Simulation summary

We ran r2SCAN on a Zn atom (bonded to 4 O and 1 H; to 4 O without the defect; 1.69 Å from the defect) at interstitial H (charge -1; as H on metal; nearest metals Zn at 1.6 Å, Zn at 1.7 Å, Ga at 2.7 Å, In at 2.9 Å and In at 3.3 Å) in a-InGaZnO4 (cooling rate 3 K/ps) (remark: such values missed their lab check; a learned potential made the glass; usually not the lowest form at this charge) and found that its quadrupole coupling C_Q of ⁶⁷Zn is 19.6 MHz and its field-gradient asymmetry η is 0.33. When a Zn atom (bonded to 4 O; 3.40 Å from the defect) at an O vacancy (charge 0; the missing O was bonded to 1 In, 1 Ga and 1 Zn; nearest metals Ga at 1.5 Å, In at 1.7 Å, Zn at 2.3 Å, In at 3.2 Å and Zn at 3.4 Å) in amorphous oxide with a metal composition of In:Ga:Zn = 4:2:3 is calculated with LAK on r2SCAN geometries (remark: such values missed their lab check; a learned potential made the glass), the quadrupole coupling C_Q of ⁶⁷Zn is -22.1 MHz. We ran HSE06 on r2SCAN geometries on a Zn atom (bonded to 4 O; 2.73 Å from the defect) at interstitial H (charge +1; as a hydroxyl; nearest metals Ga at 2.4 Å, In at 2.6 Å, In at 2.6 Å, Zn at 2.7 Å and Zn at 2.9 Å) in amorphous oxide with a metal composition of In:Ga:Zn = 1:3:6 (remark: such values missed their lab check; a learned potential made the glass) and found that its quadrupole coupling C_Q of ⁶⁷Zn is -19.9 MHz. We ran HSE06 on r2SCAN geometries on a Zn atom (bonded to 4 O; 2.97 Å from the defect) at interstitial H (charge -1; as a hydroxyl; nearest metals In at 2.6 Å, In at 2.6 Å, Zn at 2.7 Å, Zn at 2.8 Å and Zn at 3.0 Å) in amorphous In-Ga-Zn oxide (In:Ga:Zn = 2:1:2) (remark: such values missed their lab check; a learned potential made the glass; it may ionize in a larger cell; metals trap two of the electrons, and in HSE06 such forms are almost never as stable as charge +1; includes a lasting rearrangement of the glass) and found that its quadrupole coupling C_Q of ⁶⁷Zn is -22.5 MHz. When a Zn atom (with a share of the trapped electrons; neighbours O at 1.97, 1.97 and 2.20 Å; nearest metal Zn at 2.47 Å; 3.68 Å from the defect) at interstitial H (charge -1; as a hydroxyl; nearest metals Ga at 2.5 Å, Ga at 2.6 Å, Ga at 2.6 Å, In at 2.7 Å and Ga at 3.4 Å) in amorphous oxide with a metal composition of In:Ga:Zn = 1:2:1 is calculated with r2SCAN (remark: such values missed their lab check; a learned potential made the glass; metals trap two of the electrons, and in HSE06 such forms are almost never as stable as charge +1; includes a lasting rearrangement of the glass), the quadrupole coupling C_Q of ⁶⁷Zn is 23.0 MHz and the field-gradient asymmetry η is 0.47. We ran HSE06 on r2SCAN geometries on a Zn atom (bonded to 5 O; 3.78 Å from the defect) at an O vacancy (charge 0; the missing O was bonded to 4 Zn; nearest metals Zn at 1.4 Å, Zn at 1.9 Å, Zn at 1.9 Å, Ga at 3.3 Å and Zn at 3.5 Å) in amorphous Ga-Zn oxide (Ga:Zn = 1:5) (remark: such values missed their lab check; a learned potential made the glass) and found that its quadrupole coupling C_Q of ⁶⁷Zn is -17.6 MHz. We ran r2SCAN on a Zn atom (bonded to 4 O at 1.91 to 2.04 Å) in gallium zinc oxide (amorphous, 1 Ga per 2 Zn) (quenched structure 1, no defects) (remark: such values missed their lab check; a learned potential made the glass) and found that its quadrupole coupling C_Q of ⁶⁷Zn is 17.6 MHz and its field-gradient asymmetry η is 0.85. When a Zn atom (bonded to 4 O; 2.25 Å from the defect) at an O vacancy (charge +2; the missing O was bonded to 1 In and 3 Zn; nearest metals In at 2.1 Å, Zn at 2.3 Å, Zn at 2.7 Å, Zn at 3.1 Å and Zn at 3.2 Å) in indium zinc oxide (amorphous, 1 In per 3 Zn) is calculated with HSE06 on r2SCAN geometries (remark: such values missed their lab check; a learned potential made the glass), the quadrupole coupling C_Q of ⁶⁷Zn is 42.1 MHz. We ran HSE06 on r2SCAN geometries on a Zn atom (bonded to 3 O at 1.85 to 1.99 Å) in amorphous In-Ga-Zn oxide (In:Ga:Zn = 1:1:2) (defect-free, quenched sample 2) (remark: such values missed their lab check; a learned potential made the glass) and found that its quadrupole coupling C_Q of ⁶⁷Zn is 53.5 MHz. When a Zn atom (bonded to 4 O; 3.42 Å from the defect) at interstitial H (charge -1; as H on metal; nearest metals Zn at 1.8 Å, In at 1.9 Å, Ga at 2.7 Å, In at 3.2 Å and Ga at 3.2 Å) in amorphous In-Ga-Zn oxide (In:Ga:Zn = 1:3:2) is calculated with LAK on r2SCAN geometries (remark: such values missed their lab check; a learned potential made the glass; usually not the lowest form at this charge), the quadrupole coupling C_Q of ⁶⁷Zn is -23.1 MHz. We ran r2SCAN with semicore states on a Zn atom (bonded to 4 O at 1.96 to 2.05 Å) in amorphous oxide with a metal composition of In:Ga:Zn = 1:1:4 (quenched structure 3, no defects) (remark: such values missed their lab check; a learned potential made the glass) and found that its quadrupole coupling C_Q of ⁶⁷Zn is 19.8 MHz. We ran r2SCAN with semicore states on a Zn atom (bonded to 4 O at 1.94 to 2.06 Å) in amorphous In-Ga-Zn oxide (In:Ga:Zn = 3:1:2) (defect-free, quenched sample 3) (remark: such values missed their lab check; a learned potential made the glass) and found that its quadrupole coupling C_Q of ⁶⁷Zn is 34.2 MHz.